First-principles data

r2SCAN+rVV10 run on AgGaTe2 [P21/c], (100) surface, 7.6 Å film finished: surface energy per unit area = 0.2 J/m^2
r2SCAN+D3(BJ)-ATM+SOC run on Ga2IrBa [P6_3/mmc], (10-10)-oriented surface, 3.7 Å thick film finished: surface energy per unit area = 1.2 J/m^2
r²SCAN run on Al2Ga2Eu [I4/mmm], (100)-oriented surface, 8.4 Å thick film finished: surface energy per unit area = 1.0 J/m^2
r²SCAN run on Al4Pd5Mg [P4/mmm], (110)-oriented surface, 8.6 Å thick film finished: surface energy per unit area = 1.3 J/m^2
GGA-PBEsol run on zinc(II) selenide (ZnSe) [Pmmn], (010)-oriented surface, 18.4 Å thick film finished: surface energy per unit area = 0.2 J/m^2; vs expt.: ZnSe (F-43m): surface energy 0.6 J/m² ((110) face, fracture energy, fracture experiments)
optPBE-vdW run on plutonium diantimonide (PuSb2) [Cmce], (110)-oriented surface, 8.6 Å thick film (remark: doubtful: it includes the strain energy of another functional's geometry) finished: surface energy per unit area = 0.6 J/m^2
r2SCAN+SOC run on PtPd4Bi [C2/m], (010) surface, 8.5 Å film (remark: doubtful: it includes the strain energy of another functional's geometry) finished: surface energy per unit area = 1.5 J/m^2
MACE-MPA-0 (machine-learned potential) run on ZnBeTe2 [Cm], (010)-oriented surface, 4.1 Å thick film finished: surface energy per unit area = 0.2 J/m^2
PET-OMat-S (machine-learned potential) run on CuPtW [P4/nmm], (100)-oriented surface, 5.5 Å thick film finished: surface energy per unit area = 2.1 J/m^2
r²SCAN run on Ba9In4 [I4/m], (101) surface, 5.4 Å film finished: surface energy per unit area = 0.3 J/m^2
HSE06 run on B19 PdTi [Pmma], (100)-oriented surface, 13.6 Å thick film (remark: doubtful: it includes the strain energy of another functional's geometry) finished: surface energy per unit area = 1.9 J/m^2
r²SCAN run on Hf2GaC [R-3m], (11-20) surface, 9.8 Å film finished: surface energy per unit area = 2.5 J/m^2
HSE06 run on InAuPdY [F-43m], (110)-oriented surface, 7.2 Å thick film (remark: doubtful: it includes the strain energy of another functional's geometry) finished: surface energy per unit area = 1.0 J/m^2
rVV10 run on α2-trititanium aluminide, (10-10)-oriented surface, 14.8 Å thick film (remark: doubtful: it includes the strain energy of another functional's geometry) finished: surface energy per unit area = 2.3 J/m^2
r²SCAN run on Ga5Sr [P6/mmm], (11-20)-oriented surface, 6.8 Å thick film finished: surface energy per unit area = 0.6 J/m^2
rigid-ion Morse (force field) run on lithium metazirconate (Li2ZrO3) [Cmmm], (010)-oriented surface, 9.5 Å thick film finished: surface energy per unit area = 0.7 J/m^2
HSE06 run on HgBaAsF [P4/nmm], (100)-oriented surface, 4.4 Å thick film (remark: doubtful: it includes the strain energy of another functional's geometry) finished: surface energy per unit area = 0.5 J/m^2
SOGGA run on NiPt2Mg8 [C2/m], (110)-oriented surface, 8.5 Å thick film (remark: doubtful: it includes the strain energy of another functional's geometry) finished: surface energy per unit area = 1.1 J/m^2
PET-OMat-S (machine-learned potential) run on Ni2CaSiAs [I4mm], (100)-oriented surface, 7.9 Å thick film finished: surface energy per unit area = 1.1 J/m^2
HSE06 run on BeBaPH [P3m1], (11-20)-oriented surface, 6.0 Å thick film finished: surface energy per unit area = 0.6 J/m^2
HSE06 run on CaVB4 [P6/mmm], (11-20) surface, 6.1 Å film (remark: doubtful: it includes the strain energy of another functional's geometry) finished: surface energy per unit area = 2.3 J/m^2
r2SCAN+D4 run on CdZn2S3 [R3m], (11-20) surface, 7.8 Å film finished: surface energy per unit area = 0.5 J/m^2
r2SCAN+SOC run on InRh3 [Pmmn], (100)-oriented surface, 4.5 Å thick film (remark: doubtful: it includes the strain energy of another functional's geometry) finished: surface energy per unit area = 1.4 J/m^2
HSE03 run on magnesia (MgO) [P6_3mc], (11-20)-oriented surface, 8.1 Å thick film (remark: doubtful: it includes the strain energy of another functional's geometry) finished: surface energy per unit area = 1.4 J/m^2; vs expt.: MgO (Fm-3m): surface energy 1.2 J/m² (single crystal, solid-vapour)
MACE-MPA-0 (machine-learned potential) run on ordered CdS0.4Se0.2Te0.4 [Cm], (010)-oriented surface, 6.5 Å thick film finished: surface energy per unit area = 0.2 J/m^2
r²SCAN run on InFe2Nb [Fm-3m], (110)-oriented surface, 4.3 Å thick film (remark: doubtful: the reference from which the result counts may be unsound) finished: surface energy per unit area = 1.5 J/m^2
optB88-vdW run on HfTi2MoN4 [P-3m1], (11-20) surface, 7.3 Å film (remark: doubtful: it includes the strain energy of another functional's geometry) finished: surface energy per unit area = 2.5 J/m^2
PET-OMat-S (machine-learned potential) run on ordered ZnS0.25Se0.75 [P3m1], (11-20)-oriented surface, 7.9 Å thick film finished: surface energy per unit area = 0.3 J/m^2
PET-OMat-S (machine-learned potential) run on Hf5MoN6 [P-62m], (10-10) surface, 13.8 Å film finished: surface energy per unit area = 1.9 J/m^2
OFR2 run on AgPd2Ca2 [Immm], (100)-oriented surface, 8.9 Å thick film (remark: doubtful: it includes the strain energy of another functional's geometry) finished: surface energy per unit area = 1.0 J/m^2
GGA-PBEsol run on FeIrCaGe2 [I-4m2], (100)-oriented surface, 6.1 Å thick film finished: surface energy per unit area = 1.6 J/m^2
r²SCAN run on Fe2ZnAl [I-4m2], (100) surface, 7.2 Å film finished: surface energy per unit area = 2.0 J/m^2